Computed values

## Cu$_{4}$P (space group I4/m, no. 87)
SOGGA results
volume per atom: 11 Å³/atom